DFT results

HSE06 on r2SCAN geometries gives an In atom (bonded to 5 O; 3.64 Å from the defect) at an O vacancy holding one H (charge +1; as H on metal; the missing O was bonded to 3 In; nearest metals In at 1.9 Å, In at 2.1 Å, In at 2.1 Å, Zn at 3.2 Å and Zn at 3.4 Å) in amorphous InGaZnO4 of low density (4.75 g/cm³) (remark: such values missed their lab check, which had only other elements; a learned potential made the glass) a quadrupole coupling C_Q of ¹¹⁵In of 410 MHz.